We ran r²SCAN on Li3Sb (lithium antimonide) (space group Immm, orthorhombic) (remark: doubtful) and found that its static relative permittivity is 21.7.

We ran GGA-PBEsol on HfTiNi2Si2 (space group P-4m2, tetragonal) (remark: doubtful) and found that its static relative permittivity is 26.4.

When CsRb3Au4O4 (space group Imm2) is calculated with GGA-PBEsol, the static relative permittivity is 7.4.

We ran GGA-PBEsol on BeNa2SiSe4 (space group I-4, tetragonal) and found that its static relative permittivity is 10.5.

We ran GGA-PBEsol on ordered Hg0.5Zn0.5S (space group I-42d, tetragonal) (remark: doubtful) and found that its static relative permittivity is 15.3.

We ran GGA-PBEsol on Mg3CdSeTe3 (space group Amm2, orthorhombic) (remark: doubtful) and found that its static relative permittivity is 8.7.

When CaZn7O8 (space group P3m1, trigonal) is calculated with GGA-PBEsol (remark: doubtful), the static relative permittivity is 9.9.

When Li2Ta5NbO16 (space group Pc, monoclinic) is calculated with r²SCAN, the static relative permittivity is 28.4.

When TaNb3N4O4 (space group C2, monoclinic) is calculated with GGA-PBEsol, the static relative permittivity is 52.1.

We ran GGA-PBEsol on Li6AsSb (space group P-6m2) and found that its static relative permittivity is 12.8.

When K4ZnP2 (space group R-3m, rhombohedral) is calculated with GGA-PBEsol (remark: doubtful), the static relative permittivity is 8.5.

When Sn2GeSiO8 (space group P2/m, monoclinic) is calculated with r²SCAN, the static relative permittivity is 13.1.